DFT results

With PBEsol, we obtain for Sr2H2ClBr [P4mm] a ΔH_f of -1.57 eV/atom.
With PBEsol, we obtain for delafossite YCuO2 [R-3m, rhombohedral] (sheared by +6.75% between the [0001] and [1-100] axes) an electron effective mass of 0.67 m0.
Calculations on rhombohedral lithium bismuthate [R-3, rhombohedral] with PBE0@PBE yield a computed band gap of 3.33 eV. In the lab, LiBiO3 (Pccn) shows an optical gap of 1.8 eV (diffuse reflectance).
Calculations on triclinic TiInScSiO7 [P1, triclinic] with HSE06 yield a computed lowest direct bandgap of 5.209 eV.